Calculated properties

| Formula | Symmetry | Method | Result |
|---|---|---|---|
| Mg4NiRh3 | #166 | DFT-r2SCAN | Ni 3d PDOS per atom integrated over occupied states 9.1; occupied Ni 3d band centre relative to E_F -1.20 eV; Rh 4d PDOS per atom integrated over occupied states 8.9; occupied Rh 4d band centre relative to E_F -1.84 eV |
| Ca3Pd2Cu | #62 | DFT-r2SCAN | Pd 4d PDOS per atom integrated over occupied states 9.7; occupied Pd 4d band centre relative to E_F -2.87 eV; Cu 3d PDOS per atom integrated over occupied states 9.8; occupied Cu 3d band centre relative to E_F -2.94 eV |
| KSbP2S6 | #4 | DFT-r2SCAN | S 3p PDOS per atom integrated over occupied states 4.6; VBM-referenced center of mass of the occupied S 3p partial DOS -2.11 eV |
| SrAsS3 | #14 | r2SCAN+rVV10 | As 4s PDOS per atom integrated over occupied states 1.4; VBM-referenced center of mass of the occupied As 4s partial DOS -12.34 eV; As 4p PDOS per atom integrated over occupied states 2.9; S 3p PDOS per atom integrated over occupied states 4.8; VBM-referenced center of mass of the occupied S 3p partial DOS -1.81 eV |